Simulation summary

Platinum substituting for nickel in cubic NiPd7 (Fm-3m, No. 225) (1-in-4 replacement) was studied in LDA, where its density of states within about 0.4 eV of the Fermi level equals 1.719 states/eV per atom, its spin polarisation near the Fermi level equals -16.53 % and its largest spin moment on one atom equals 0.847 μB.

Within HISS, platinum substituting for gold (5-fold site) in orthorhombic Au3GeSn4Sr2 (C222, No. 21) (1-in-9 replacement) is found to have a density of states within about 0.4 eV of the Fermi level of 0.277 states/eV per atom.

Within r²SCAN+SOC, a neutral Al vacancy (next to 4 Pt and 3 Ru) in Ru3Pt4NiAl4 (Cm) (36-atom cell) is found to have a density of states within about 0.4 eV of the Fermi level of 0.724 states/eV per atom.

Within GGA-PBEsol, monoclinic Ga4InNP3Sb (Cm, No. 8) is found to have a density of states within about 0.4 eV of the Fermi level of 0.120 states/eV per atom.

Within GGA-PBEsol, Pb substituting for Mg in Ca3MgN (Pm-3m) (1 in 8) is found to have a density of states within about 0.4 eV of the Fermi level of 0.666 states/eV per atom.

tetragonal Ge2La2Sn (P4/mbm, No. 127) was studied in HISS, where its density of states within about 0.4 eV of the Fermi level equals 0.337 states/eV per atom.

A neutral vanadium vacancy defect (site 3 of 4) in trigonal AuTa3V8 (P3m1, No. 156) (supercell size: 36 atoms) was studied in HSE, where its density of states within about 0.4 eV of the Fermi level equals 0.720 states/eV per atom.

Within vdW-DF, Hf2ZrS4Te2 (P-3m1) is found to have a density of states within about 0.4 eV of the Fermi level of 0.237 states/eV per atom.

Within r²SCAN, a neutral selenium vacancy defect (site 2 of 2) in monoclinic PSSc4Se2 (P2/m, No. 10) (supercell size: 32 atoms) is found to have a density of states within about 0.4 eV of the Fermi level of 0.462 states/eV per atom.

MgScGa (P63/mmc) was studied in r²SCAN, where its density of states within about 0.4 eV of the Fermi level equals 0.292 states/eV per atom.

Within optB88-vdW, neutral copper on the titanium site (next to 4 Cu and 8 Ti) in tetragonal CuTi3 (P4/mmm, No. 123) (supercell size: 32 atoms) (remark: doubtful: the average over energy may be far from the value at the Fermi level itself, and can even change the other way) is found to have a density of states within about 0.4 eV of the Fermi level of 1.068 states/eV per atom.

Within r²SCAN+SOC, chlorine substituting for selenium in tetragonal Se4Ti5 (I4/m, No. 87) (1-in-12 replacement) is found to have a density of states within about 0.4 eV of the Fermi level of 0.703 states/eV per atom.

Tin substituting for silicon in tetragonal Nb3Si2 (P4/mbm, No. 127) (1-in-12 replacement) was studied in r²SCAN+SOC, where its density of states within about 0.4 eV of the Fermi level equals 0.540 states/eV per atom.

Within GGA-PBEsol, a neutral silver vacancy defect (4-fold site) in tetragonal Ag3SnSr2Zn4 (P-4m2, No. 115) (supercell size: 30 atoms) (remark: doubtful: it relaxed to a cell whose proportions differ from the given one's by over 8%) is found to have a density of states within about 0.4 eV of the Fermi level of 0.451 states/eV per atom.

Within SOGGA11, Ni substituting for Al (site 1 of 3) in Ca2Pt3CuAl4 (C222) (1 in 12) is found to have a density of states within about 0.4 eV of the Fermi level of 0.491 states/eV per atom.

Within BEEF-vdW, Bi substituting for Po (next to 2 La and 4 Y) in LaY3Po4 (Pm-3m) (1 in 16) is found to have a density of states within about 0.4 eV of the Fermi level of 0.796 states/eV per atom.

triclinic Ca2In7Rh2Sn (P1, No. 1) (two dopants in close proximity) was studied in r²SCAN, where its density of states within about 0.4 eV of the Fermi level equals 0.239 states/eV per atom.

Within r²SCAN+SOC, tetragonal Ag4Se5Te (I4/m, No. 87) is found to have a density of states within about 0.4 eV of the Fermi level of 0.466 states/eV per atom.

tetragonal AlPtRh2 (I-4m2, No. 119) was studied in HSE, where its density of states within about 0.4 eV of the Fermi level equals 0.751 states/eV per atom.

tetragonal Mg2Pd9Ta (P4/mmm, No. 123) was studied in HSE, where its density of states within about 0.4 eV of the Fermi level equals 0.427 states/eV per atom.

Neutral vanadium on the ruthenium site in tetragonal MoRuV2 (P4/mmm, No. 123) (supercell size: 32 atoms) was studied in LDA, where its density of states within about 0.4 eV of the Fermi level equals 0.672 states/eV per atom.

Within HISS+SOC, tetragonal Ba4In3MgSr8 (I4mm, No. 107) is found to have a density of states within about 0.4 eV of the Fermi level of 0.775 states/eV per atom.

Within r²SCAN, a neutral gallium vacancy defect in hexagonal Bi3Ga3Zr10 (P-62m, No. 189) (supercell size: 32 atoms) is found to have a density of states within about 0.4 eV of the Fermi level of 0.704 states/eV per atom.

cubic Al2CuIr (Fm-3m, No. 225) was studied in MS-PBEl, where its density of states within about 0.4 eV of the Fermi level equals 0.369 states/eV per atom.

Within HSE, germanium substituting for silicon in orthorhombic Pt3Si (Pnma, No. 62) (1-in-8 replacement) is found to have a density of states within about 0.4 eV of the Fermi level of 0.208 states/eV per atom.

Within GGA-PBEsol, rhombohedral FeLiO6Pb2 (R3, No. 146) is found to have a density of states within about 0.4 eV of the Fermi level of 0.315 states/eV per atom, a spin polarisation near the Fermi level of -64.74 % and a largest spin moment on one atom of 1.408 μB.

A neutral beryllium vacancy defect (12-fold site) in rhombohedral Be17Ta2 (R-3m, No. 166) (supercell size: 38 atoms) was studied in rev-vdW-DF2, where its density of states within about 0.4 eV of the Fermi level equals 0.194 states/eV per atom.

Lithium substituting for palladium in tetragonal Fe2PdRh (P4/mmm, No. 123) (1-in-8 replacement) was studied in HSE12, where its density of states within about 0.4 eV of the Fermi level equals 0.272 states/eV per atom, its net spin moment of the cell equals 0.000 μB and its largest spin moment on one atom equals 3.724 μB.

Within mBEEF, orthorhombic AsTi2 (Pnma, No. 62) is found to have a density of states within about 0.4 eV of the Fermi level of 0.777 states/eV per atom.

tetragonal Ru5Si4Ti (P4/mmm, No. 123) was studied in GGA-PBEsol, where its density of states within about 0.4 eV of the Fermi level equals 0.255 states/eV per atom.

Gallium substituting for boron (next to 1 C) in rhombohedral B6C (R-3m, No. 166) (1-in-48 replacement) was studied in r²SCAN+SOC, where its density of states within about 0.4 eV of the Fermi level equals 0.127 states/eV per atom.

A neutral tungsten vacancy defect (next to 7 Nb and 1 W) in orthorhombic Nb13W3 (Amm2, No. 38) (supercell size: 32 atoms) was studied in r²SCAN, where its density of states within about 0.4 eV of the Fermi level equals 1.109 states/eV per atom.